Crystal, Space group, Method, Electron band mass [m0]
Bi2MgBa2, No. 36, r²SCAN+rVV10, 0.21
Ca4Ta2O9, Pbcn, r²SCAN, 4.70
NbCa2O3N, No. 36, r²SCAN, 0.89
Ag3AsF12, No. 2, r²SCAN, 0.69